Computed values

At the DFT-r2SCAN level, hexagonal BaPdO3 (P63cm, No. 185) (T = 300 K) shows a percentage of lattice thermal conductivity from wave-like tunnelling of 3. According to r²SCAN+rVV10 with HSE06 band edges, an aluminum interstitial (Al_i) in hexagonal boron nitride (remark: further charges may be stable) has a (1-/2-) CTL below the CBM of 0.13 eV. According to r²SCAN+SOC, rhombohedral V5Co8 (R-3m, No. 166) has a MAE density of -0.46 MJ/m³ and a magnetocrystalline energy of -0.034 meV per magnetic atom. According to DFT-HSE06, a copper-on-lanthanum antisite defect (Cu_La) in hexagonal La3CuGeS7 (P63, No. 173) (remark: further charges may be stable) has a (0/1-) CTL above the VBM of 0.60 eV and a (0/1-) CTL below the CBM of 2.10 eV. At the r²SCAN+SOC level, Ac2TiVS6 (P21/c) shows an orbital moment per Ti atom for M ∥ [0.81 0 1] of -0.005 μ_B and an orbital moment per V atom for M ∥ [0.81 0 1] of -0.025 μ_B. According to DFT-r2SCAN, tetragonal ZrFeRhSi2 (I-4m2, No. 119) (remark: The state that began with all its spins parallel has lost its moments, and lies 14 meV per spin above this order in r2SCAN, which is far less than parallel spins do in the model. So its spins don't follow the model, and none of these values can be relied on) has a Weiss constant θ of -570 K. According to r²SCAN+SOC, stibnite antimony(III) sulfide (Pnma, No. 62) has a carrier concentration n = p in the undoped material at 600 K of 1.4e+14 per cm³. According to DFT-r2SCAN, cubic Ti4Ir7Si6 (Im-3m, No. 229) has a zz component of the Si electric-field-gradient tensor in its principal axis system of 0.07 ×10²¹ V/m² and a quadrupole asymmetry parameter for silicon of 0.00. According to DFT-r2SCAN, monoclinic dicopper tin trisulfide (Cc, No. 9) has a root-mean-square displacement of Cu along one axis at 298 K of 0.128 Å, a root-mean-square displacement of Sn along one axis at 298 K of 0.096 Å and a root-mean-square displacement of S along one axis at 298 K of 0.099 Å. According to r²SCAN with hybrid band edges, the GaN–Sr0.8Mg0.2O interface (remark: a learned potential made the glass; this method failed a lab check: barrier for electrons) has a conduction band discontinuity (Sr0.8Mg0.2O minus GaN) of 1.357 eV. At the r²SCAN+SOC level, tetragonal Hf2Fe5GeB2 (P4/mbm, No. 127) shows an orbital moment of B for c-axis magnetisation of -0.001 μ_B and a B orbital magnetic moment (spin quantization axis along a) of -0.002 μ_B. According to HSE06+SOC, free holes in cubic rubidium closo-dodecaborate (Fm-3, No. 202) (remark: The holes are so heavy that they may hop rather than move in bands, which the calculation assumes) has a Seebeck coefficient (1e+18 cm⁻³ doping, 300 K) of 872 μV K⁻¹, a Seebeck coefficient (1e+19 cm⁻³ doping, 300 K) of 673 μV K⁻¹, a Seebeck coefficient (1e+20 cm⁻³ doping, 300 K) of 475 μV K⁻¹ and a Seebeck coefficient (1e+21 cm⁻³ doping, 300 K) of 274 μV K⁻¹. According to DFT-r2SCAN, the 197Au Mössbauer spectrum of triclinic La4Pd7Au (P-1, No. 2) has a nuclear quadrupole splitting of Au of -3.91 mm/s, a zz component of the Au electric-field-gradient tensor in its principal axis system of -36.3 ×10²¹ V/m² and a quadrupole asymmetry parameter for gold of 0.29. At the r²SCAN with HSE06 band edges level, promethium substituting for calcium (Pm_Ca) in orthorhombic Ca2VO4Cl (Pbcm, No. 57) (4c site at fractional coordinates (0.12, 0.25, 0), growth optimized for forming this defect) (remark: further charges may be stable) shows a defect formation energy at the valence band maximum (q = 0) of 0.78 eV. According to DFT-r2SCAN, cubic CoFeCr4S8 (F-43m, No. 216) has a formation energy of -0.94 eV/atom. At the r²SCAN with HSE06 band edges level, As on Sb's site in SbO(AsO4) (P212121) (in the growth that favours it most) shows a formation energy for EF in the middle of the band gap of 0.33 eV.